Formula	Symmetry	Method	Remark	Result
WCoSi	#40	r²SCAN	the magnetic order is undecided	maximum local magnetic moment 0.23 μ_B; saturation magnetization 0.05 T; magnitude of the spin polarization at the Fermi level 1 %; ferromagnetic stabilization energy relative to the lowest competing magnetic order 1 meV per magnetic atom
MnCrTe₂I	#62	r2SCAN+rVV10	-	maximum local magnetic moment 4.27 μ_B; saturation magnetization 0.68 T; magnitude of the spin polarization at the Fermi level 100 %; ferromagnetic stabilization energy relative to the lowest competing magnetic order 42 meV per magnetic atom
LuMn6GaGe5	P-6m2	r²SCAN	-	maximum local magnetic moment 2.55 μ_B; saturation magnetization 0.00 T; magnitude of the spin polarization at the Fermi level 0.0 %; ferromagnetic stabilization energy relative to the lowest competing magnetic order -16 meV per magnetic atom
SrFe2F6	C2/c	r2SCAN+U	-	maximum local magnetic moment 3.45 μ_B; saturation magnetization 0.70 T; ferromagnetic stabilization energy relative to the lowest competing magnetic order 1 meV per magnetic atom